Simulation summary

thiospinel CuIr2S4 in Fd-3m, at the r2SCAN equilibrium geometry
functional: PBEsol
average carrier speed at the Fermi level: 2.61 ×10⁵ m/s

the gas-phase reaction GaCl(OH)2 → Ga(OH)2 + Cl
functional: a collision-limit estimate on CCSD(T)//PBE0-D3(BJ)
remark: not checked against measurements
upper limit of log10 k∞ (k∞ in s⁻¹) at 200 °C: -29.3
upper limit of log10 k∞ (k∞ in s⁻¹) at 300 °C: -21.2
upper limit of log10 k∞ (k∞ in s⁻¹) at 400 °C: -15.6

amorphous Al2O3 with 7.2 F per nm², reaction Al* + 3 F* + HNMe2(g) → Al vacancy + AlF2(NMe2)(g) + HF(g) at a top Al atom (originally bonded to 2 O and 2 F), 1.11 nm² cell
functional: HSE06-D3(BJ)//r2SCAN+rVV10
remark: r2SCAN+rVV10 missed its lab check on which materials etch; one patch of a glass that a learned potential made; the surface is metastable, as it has a lower form
ΔE_rxn per atom removed (overall reaction): 4.04 eV

decomposition of adsorbed Ta((CH3)3CN)(NH3) to adsorbed Ta(NH3) and (CH3)3CN on the nitrogen-terminated (10-11) surface of ε-TaN
functional: r2SCAN+rVV10//rev-vdW-DF2
remark: this method puts whole depositions too far uphill
reaction energy at infinite separation of the adsorbed species: 0.05 eV

bixbyite In2O3, Au_i defect, most stable configuration on the diffusion path
functional: PBEsol
remark: not checked against measurements
lowest diagonal component of the elastic dipole tensor in its principal axes, for charge state +3 and a Fermi level at the valence band edge (positive if it swells the crystal): 16.1 eV
P2 (principal elastic dipole components ordered P1 ≤ P2 ≤ P3, positive = expansive), q = +3, EF = E_VBM: 22.1 eV
elastic dipole tensor, max. principal value (q = +3, EF at VBM, > 0 for expansion): 24.6 eV

amorphous SiO2 with 2.1 OSiMe3 and 2.1 OH per nm², recoil ejection of CH3 from the surface, CH3 with 1 C-Si bond to the surface given a translational kick straight out along the normal, its C starting 0.92 Å under the highest atom, in a 1.45 nm² cell at 0 K
functional: r2SCAN
remark: a learned potential made the glass
initial length of the C–Si bond to the surface: 1.86 Å
mean C-H bond length within the group (before the kick): 1.09 Å
total Bader charge of the group before recoil: -0.68 e
q(C) of the kicked atom (Bader partitioning, before recoil): -0.81 e
mean Bader charge on the bonded Si neighbors before the kick: 2.89 e

KNb4O5F in P4/mmm, at the r2SCAN equilibrium geometry
functional: PBEsol + Boltzmann transport with a constant mean free path
remark: the same calculation in r2SCAN missed its lab check; so anisotropic that a polycrystal's value can lie far from the mean
apparent Hall density at T = 295 K based on the magnitude of the average RH: 1.90 ×10²² cm⁻³
Hall mobility per nm of mean free path at 295 K: 1.06 cm²/(V s)

InGaZnO4 (amorphous), Zn atom (bonded to 4 O; 2.71 Å from the defect) at an O vacancy (charge 0; the missing O was bonded to 1 Ga and 2 Zn; nearest metals Zn at 1.6 Å, Ga at 1.7 Å, Zn at 1.8 Å, Zn at 2.7 Å and Zn at 3.3 Å)
functional: LAK on r2SCAN geometries
remark: such values missed their lab check; a learned potential made the glass
⁶⁷Zn quadrupolar coupling constant C_Q: 11.0 MHz